First-principles data

Q: What does r²SCAN+rVV10 give for KGeI2Cl in P2_1/m, #11?
A: The minimum germanium–chlorine bond distance d_min is 2.29 Å, the minimum germanium–iodine bond distance d_min is 2.83 Å and the minimum potassium–chlorine bond distance d_min is 3.11 Å.

Q: What does r²SCAN+rVV10 give for C26H14F4I2N6 in P-1?
A: The minimum carbon–hydrogen bond distance d_min is 1.08 Å, the first-neighbor distance r(N–N) is 1.31 Å, the minimum carbon–fluorine bond distance d_min is 1.34 Å, the minimum carbon–nitrogen bond distance d_min is 1.34 Å, the first-neighbor distance r(C–C) is 1.36 Å and the minimum carbon–iodine bond distance d_min is 2.09 Å.